compound & symmetry & system & method & remark & result \\
\hline
orthorhombic Mn2FeGe (manganese iron germanide) & Ama2 & - & rVV10 & - & density of states within about 0.2 eV of the Fermi level 0.756 states/eV per atom; spin polarisation near the Fermi level 10.43 %; largest spin moment on one atom 1.647 μB \\
ruthenium & - & (0001) surface plane, film thickness 4.2 Å & WC & - & density of states within about 0.2 eV of the Fermi level 1.323 states/eV per atom \\
Ti2NbCN2 & Imm2 & (010) surface, 8.6 Å film & DFT-r2SCAN & doubtful & density of states within about 0.2 eV of the Fermi level 0.442 states/eV per atom \\
C49 zirconium disilicide & - & (001) surface plane, film thickness 7.4 Å & AM05 & - & density of states within about 0.2 eV of the Fermi level 0.408 states/eV per atom \\
RuNiGe2 & P21 & (100) surface, 4.8 Å film & DFT-r2SCAN & - & density of states within about 0.2 eV of the Fermi level 0.411 states/eV per atom \\
rhombohedral PtTe (platinum telluride) & R-3m & 2D slab, 2 layers thick & DFT-r2SCAN & - & density of states within about 0.2 eV of the Fermi level 0.437 states/eV per atom \\
tetragonal SrNi2Ge2 (strontium nickel germanide) & I4/mmm & (100) surface plane, film thickness 4.1 Å & DFT-PBE & - & density of states within about 0.2 eV of the Fermi level 0.645 states/eV per atom \\
orthorhombic AsNb2P & Imm2 & (010) surface plane, film thickness 5.1 Å & DFT-PBEsol & - & density of states within about 0.2 eV of the Fermi level 0.906 states/eV per atom \\
CuAl2-type NiZr2 & - & (101) surface plane, film thickness 6.1 Å & DFT-PBE & - & density of states within about 0.2 eV of the Fermi level 1.270 states/eV per atom \\
tetragonal MgGaN (magnesium gallium nitride) & P4/nmm & (100) surface plane, film thickness 6.3 Å & DFT-PBEsol & - & density of states within about 0.2 eV of the Fermi level 0.176 states/eV per atom \\
PdPtSTe & R3m & sheet, 1 layer & rev-vdW-DF2 & - & density of states within about 0.2 eV of the Fermi level 0.643 states/eV per atom \\
cubic La-In compound LaIn3 & Pm-3m & (111) surface plane, film thickness 11.1 Å & DFT-PBE & - & density of states within about 0.2 eV of the Fermi level 0.558 states/eV per atom \\
ZrN & P63/mmc & (10-10) surface, 8.2 Å film & DFT-PBEsol & - & density of states within about 0.2 eV of the Fermi level 0.378 states/eV per atom \\
rocksalt hafnium nitride & Fm-3m & (001) surface plane, film thickness 9.1 Å & DFT-PBE & - & density of states within about 0.2 eV of the Fermi level 0.451 states/eV per atom \\
orthorhombic TiTaSi4 (titanium tantalum silicide) & Amm2 & (010) surface plane, film thickness 7.1 Å & DFT-PBEsol & - & density of states within about 0.2 eV of the Fermi level 0.449 states/eV per atom \\
WSiC2 & P63mc & (11-20) surface, 4.6 Å film & DFT-PBE & - & density of states within about 0.2 eV of the Fermi level 0.318 states/eV per atom \\
orthorhombic GePdPtSi & Pmc21 & - & vdW-DF-cx & - & density of states within about 0.2 eV of the Fermi level 0.258 states/eV per atom \\
trigonal In-Au-Ni-Sn compound InAuNiSn & P3m1 & (11-20) surface plane, film thickness 8.3 Å & DFT-PBEsol & - & density of states within about 0.2 eV of the Fermi level 0.578 states/eV per atom \\
rutile WO2 & P42/mnm & (100) surface, 5.0 Å film & BLYP & - & density of states within about 0.2 eV of the Fermi level 0.520 states/eV per atom \\
tetrataenite (FeNi) & - & (110) surface plane, film thickness 8.7 Å & DFT-r2SCAN & - & density of states within about 0.2 eV of the Fermi level 0.733 states/eV per atom; spin polarisation near the Fermi level -61.48 %; largest spin moment on one atom 3.158 μB \\
Co4HfZrSi4 & C2/m & (010) surface, 7.4 Å film & DFT-PBEsol & - & density of states within about 0.2 eV of the Fermi level 1.022 states/eV per atom \\
tetragonal Al-W-Mo compound AlWMo & I4mm & (100) surface plane, film thickness 4.8 Å & DFT-PBEsol & - & density of states within about 0.2 eV of the Fermi level 1.002 states/eV per atom \\
monoclinic Nb-W-Mo compound NbW2Mo3 & C2/m & (100) surface plane, film thickness 14.2 Å & DFT-r2SCAN & - & density of states within about 0.2 eV of the Fermi level 0.635 states/eV per atom \\
nickel diarsenide & - & (111) slab, around 10 angstroms thick, outermost arsenic swapped out for phosphorus & WC & - & density of states within about 0.2 eV of the Fermi level 0.382 states/eV per atom \\